Simulation summary

compound & space group & system & observed & method & remark & result \\
\hline
GeNbO4 & P-1 & - & - & r²SCAN & - & net magnetic moment μ 0.00 Bohr magnetons per atom \\
Ba2SnMo2N4 & P21 & - & - & r²SCAN & - & E$_{form}$ -0.65 eV/atom \\
monoclinic Cs$_9$(CN)$_2$I$_7$ & C2/m & - & - & SCAN & - & volume 41.6 A^3/atom \\
orthorhombic ZrCo$_3$Ge$_3$ & Fmm2 & no spin & - & r²SCAN & - & calculated density 8.45 g cm⁻³; cohesive energy (E$_{coh}$) 4.77 eV/atom; density of states at the Fermi energy 0.508 per eV per atom \\
tetragonal vanadium disilicide (VSi$_2$) & I4/mmm & - & VSi2 (hexagonal, P6222): formation enthalpy -125.6 kJ/mol & r²SCAN & - & E$_{form}$ -0.38 eV/atom \\
tetragonal BaTi$_4$Cu$_2$ & P4$_2$/mnm & - & - & r²SCAN & - & calculated electronic band gap 0.00 eV \\
Cr5Sc5HgF30 & I-4, no. 82 & - & - & r²SCAN+U & the magnetic order is undecided & largest atom-resolved magnetic moment 2.41 μB; μ$_{0M}$ 0.06 T; magnetic energy difference ΔE = E$_{other}$ − E$_{FM}$ (lowest-energy other order) -1 meV per magnetic atom \\
FeCoB & P4/mbm & - & - & r²SCAN & - & net magnetic moment μ 1.24 Bohr magnetons per atom \\
orthorhombic ordered Cr$_2$Se$_{1.5}$S$_{1.5}$ & Cmc2$_1$ & - & - & r²SCAN+rVV10 & - & calculated density 4.87 g cm⁻³; signed distance to the hull of all other phases (positive above) 31 meV/atom; cohesive energy (E$_{coh}$) 4.15 eV/atom \\
trigonal MnNi$_2$Ga$_3$ & P$\bar{3}$m1 & - & - & r²SCAN & - & volume 12.8 A^3/atom \\
rhombohedral Y$_2$VTe$_5$ & R$\bar{3}$m & - & - & r²SCAN+rVV10 & - & volume 31.6 A^3/atom \\
hexagonal ZrVGe & P$\bar{6}$2m & - & - & r²SCAN & - & volume 17.3 A^3/atom \\
triclinic Pt$_2$MoO$_7$ & P$\bar{1}$ & - & - & r²SCAN & - & net magnetic moment μ 0.00 Bohr magnetons per atom \\
monoclinic Na$_4$NbO$_5$ & C2/c & - & - & r²SCAN & the magnetic order is undecided & net magnetic moment μ 0.10 Bohr magnetons per atom \\
rhombohedral Ba$_3$Ni$_2$SeO$_9$ & R3m & - & - & r²SCAN+U & - & calculated density 6.28 g cm⁻³ \\
BiNb2O7 & P2 & - & - & r²SCAN+rVV10 & - & E$_{form}$ -2.38 eV/atom \\
orthorhombic ZrNbMoN$_5$ & Pnma & no spin & - & r²SCAN & - & calculated smallest direct gap 1.64 eV \\
cubic Ti$_5$Cu$_8$Zn$_3$ & Pm$\bar{3}$m & - & - & PBEsol & - & largest atom-resolved magnetic moment 0.75 μB; μ$_{0M}$ 0.13 T; magnitude of the spin polarisation P at the Fermi energy 8 %; magnetic energy difference ΔE = E$_{other}$ − E$_{FM}$ (lowest-energy other order) 8 meV per magnetic atom \\
hexagonal La$_2$Be$_2$GaGe & P6$_3$mc & - & - & r²SCAN & - & E$_{form}$ -0.54 eV/atom \\
orthorhombic Ca$_3$ScAlSb$_4$ & Cmc2$_1$ & - & - & r²SCAN & - & volume 28.8 A^3/atom \\
tetragonal ordered Sr$_{0.8}$Ca$_{0.2}$O(001) surface & I4/m & - & - & r²SCAN & - & surface energy γ 0.63 J/m^2 \\
orthorhombic ordered Sn$_{0.75}$Ge$_{0.25}$(111) surface & Pmma & - & - & r²SCAN & - & surface energy γ 0.69 J/m^2 \\
tetragonal BiTiSiO$_5$ & P4/nmm & - & - & r²SCAN+U+rVV10 & - & volume 15.6 A^3/atom \\
cubic HfAuIn & F$\bar{4}$3m & - & - & r²SCAN & - & calculated electronic band gap 0.50 eV \\
orthorhombic Ni$_3$Sn$_2$ & Pmma & - & Ni3Sn2 (γ): formation enthalpy -192.3 kJ/mol & the learned potential PET-OMATPES, at its own relaxed structure and not DFT's & - & MLIP-relaxed volume 14.97 A^3/atom; formation energy ΔE$_f$ with structures relaxed and evaluated by a machine-learned interatomic potential -0.188 eV/atom; formation energy with respect to competing phases, with relaxations and energies from the same ML interatomic potential 19 meV/atom \\
triclinic Ni$_2$WO$_5$ & P$\bar{1}$ & - & - & r²SCAN+U & - & E$_{form}$ -1.71 eV/atom \\
orthorhombic AlSnF$_7$ & Imma & - & - & HSE06 & - & calculated smallest direct gap 7.41 eV \\
hexagonal Ni$_2$Mo$_3$N$_6$ & P6$_3$/mcm & - & - & r²SCAN & - & largest atom-resolved magnetic moment 1.25 μB; μ$_{0M}$ 0.00 T; magnitude of the spin polarisation P at the Fermi energy 0.00 %; magnetic energy difference ΔE = E$_{other}$ − E$_{FM}$ (lowest-energy other order) -105 meV per magnetic atom \\
LaF & P321 & - & - & r²SCAN+rVV10 & - & calculated density 6.21 g cm⁻³; signed distance to the hull of all other phases (positive above) 35 meV/atom; cohesive energy (E$_{coh}$) 5.56 eV/atom; density of states at the Fermi energy 0.39 per eV per atom \\
half-Heusler TiIrAs(110) surface & - & - & - & r²SCAN & - & surface energy γ 1.90 J/m^2 \\
cubic HfFeNi$_4$(331) surface & F$\bar{4}$3m & - & - & r²SCAN & - & surface energy γ 2.44 J/m^2 \\
orthorhombic dicobalt silicide (Co$_2$Si) & Pnma & - & - & r²SCAN & - & compression modulus 235 GPa \\